Simulation summary

## AgOF [#2]
HSE results
calculated band gap: 1.77 eV

## NbIn<sub>3</sub>Sn [#166]
r2SCAN with spin-orbit coupling results
E<sub>g</sub> (r2SCAN+SOC): 0.00 eV

## CoGaAl [#65]
r²SCAN results
maximum on-site magnetic moment: 0.51 μB
magnetization: 0.00 T
magnitude of the spin polarisation of the Fermi-level density of states: 0.00 %
energy of the lowest non-ferromagnetic order relative to the ferromagnetic state: -6 meV per magnetic atom

## Al<sub>2</sub>WO<sub>6</sub> [#136]
HSE results
HSE06 Young's modulus: 364 GPa
shear modulus (HSE06): 146 GPa
HSE06 bulk modulus: 241 GPa
specific modulus: 56.7 GPa cm³/g

## Sc2Rh [P4/mmm]
r²SCAN results
ΔE<sub>f</sub>: -0.69 eV/atom

## (121)-oriented LaZn<sub>2</sub> surface [#74]
r²SCAN results
WF: 3.22 eV

## Co<sub>2</sub>Mn<sub>2</sub>Si<sub>3</sub>PN<sub>8</sub> [#81]
r²SCAN results
ΔE<sub>f</sub>: -0.75 eV/atom

## Sr<sub>2</sub>YBiSe<sub>5</sub> [#62]
r2SCAN+rVV10 results
ΔE<sub>f</sub>: -1.77 eV/atom

## Ti8Co2CuC8 [P4/nmm]
r²SCAN results
maximum on-site magnetic moment: 2.14 μB
magnetization: 0.00 T
magnitude of the spin polarisation of the Fermi-level density of states: 0.00 %
energy of the lowest non-ferromagnetic order relative to the ferromagnetic state: -27 meV per magnetic atom

## CdSe [#136]
r2SCAN+rVV10 results
calculated density: 5.33 g/cm^3
cohesive energy (E<sub>coh</sub>): 2.69 eV/atom
experimental value: CdSe (P63mc): cohesive energy 484 kJ/mol (heats of formation); CdSe (cadmoselite, wurtzite type, P63mc): density 5.66 g/cm³ (X-ray density)

## FeHfNS2 [P-1]
r2SCAN+rVV10 results
ΔE<sub>f</sub>: -1.23 eV/atom

## Co<sub>2</sub>PtCu<sub>2</sub> [#65]
r²SCAN results
bulk modulus: 201 GPa

## NiTi2NbN5 [C2/m]
HSE results
net spin moment: 0.00 μB/atom

## (NH4)3Ta3Cl10 [R-3m]
r²SCAN results
calculated density: 3.24 g/cm^3
energy above the convex hull of competing phases: -6 meV atom⁻¹
cohesive energy (E<sub>coh</sub>): 3.81 eV/atom

## Ti<sub>3</sub>Cu<sub>3</sub>Sb<sub>4</sub> [#14]
r2SCAN+rVV10 results
volume per atom: 18.6 Å3/atom

## V<sub>2</sub>ZnSn<sub>2</sub> [#38]
r²SCAN results
calculated density: 6.93 g/cm^3
energy above the convex hull of competing phases: 196 meV atom⁻¹
cohesive energy (E<sub>coh</sub>): 3.38 eV/atom
D(E<sub>F</sub>): 0.12 per eV per atom

## PdSnGe [Cmce]
r²SCAN results
calculated density: 8.42 g/cm^3
D(E<sub>F</sub>): 0.36 per eV per atom

## Ti<sub>7</sub>CrAl<sub>24</sub> [#123]
r²SCAN results
calculated density: 3.46 g/cm^3
energy above the convex hull of competing phases: 18 meV atom⁻¹
cohesive energy (E<sub>coh</sub>): 4.22 eV/atom
D(E<sub>F</sub>): 0.40 per eV per atom

## Ca<sub>2</sub>Fe<sub>2</sub>(CO<sub>3</sub>)<sub>5</sub> [#1]
r²SCAN results
ΔE<sub>f</sub>: -1.86 eV/atom

## CsSeO<sub>2</sub>F [#62]
r²SCAN results
volume per atom: 20.4 Å3/atom

## Mn<sub>3</sub>SiC [#63]
r²SCAN results
shear modulus: 91 GPa
Young modulus: 235 GPa

## (10-12)-oriented TiWN<sub>2</sub> surface [#194]
r²SCAN results
surface energy σ: 1.63 J m-2

## Cu<sub>2</sub>GeO<sub>4</sub> [#88]
r2SCAN+U results
calculated density: 5.35 g/cm^3
energy above the convex hull of competing phases: 125 meV atom⁻¹

## (310)-oriented CsFeO<sub>2</sub> surface [#46]
r2SCAN+U results
remark: may be polar
surface energy σ: 0.87 J m-2

## Sb<sub>2</sub>SiS<sub>5</sub> [#9]
r2SCAN+rVV10 results
calculated density: 3.22 g/cm^3
energy above the convex hull of competing phases: 101 meV atom⁻¹
cohesive energy (E<sub>coh</sub>): 3.60 eV/atom

## Mg<sub>2</sub>Os<sub>2</sub>O<sub>7</sub> [#98]
HSE results
calculated minimum vertical gap between the valence and conduction bands: 1.89 eV

## CaCSbF [#6]
r²SCAN results
ΔE<sub>f</sub>: -1.79 eV/atom

## Pd<sub>2</sub>Pt<sub>2</sub>In [#15]
r²SCAN results
bulk modulus: 194 GPa

## YVCo<sub>3</sub> [#59]
r²SCAN results
maximum on-site magnetic moment: 1.78 μB
magnetization: 0.00 T
magnitude of the spin polarisation of the Fermi-level density of states: 0.00 %
energy of the lowest non-ferromagnetic order relative to the ferromagnetic state: -5 meV per magnetic atom

## PtSnO<sub>4</sub>(CO<sub>2</sub>) [#186]
r2SCAN+rVV10 results
net spin moment: 0.00 μB/atom

## Cr3Mn2 [I4/mmm], (215) surface
r2SCAN+rVV10 results
WF: 3.99 eV

## ScNiCuGa [#216]
r²SCAN results
volume per atom: 13.9 Å3/atom